Calculated properties

crystal & symmetry & case & method & remark & result & observed \\
\hline
Ga2In2NAs3 & R3m, #160 & - & PET-OMat-S (machine-learned potential) & - & lowest optical-branch frequency at the BZ center (negative for an imaginary mode) 36.27 cm-1 & - \\
BeZn4SeTe4 & Imm2 & - & PBEsol & - & shear sound speed (polycrystalline) 2.212 km/s; θD from elastic constants 249.3 K & - \\
Ga5Al3As8 & R3m & - & r2SCAN & - & cell volume per atom 22.8 Å³ per atom & - \\
LuY2La3Sb3As3 & Cm, #8 & - & PBEsol & without LO-TO splitting & top zone-centre optical mode 176 cm-1 & - \\
Cd3MgSeTe3 & Amm2, #38 & - & HSE06 & - & a-axis length 4.558 Å; b lattice parameter 9.100 Å; c 12.84 Å; crystal density 5.137 g/cm^3; nearest-neighbor distance averaged over all atoms 2.732 Å; average nearest-neighbor distance around Te (CN = 4) 2.813 Å & - \\
Al3YSc2N6 & P3m1, #156 & - & optB86b-vdW & - & calculated electronic band gap 0.30 eV & - \\
RhCdF6 & R-3, #148 & - & HISS & - & calculated electronic band gap 3.54 eV & - \\
rocksalt strontium oxide & Fm-3m, #225 & under uniaxial strain of -0.5% in the [110] direction & HSE06 & - & calculated electronic band gap 4.76 eV & unstrained SrO (Fm-3m): band gap 5.7 eV \\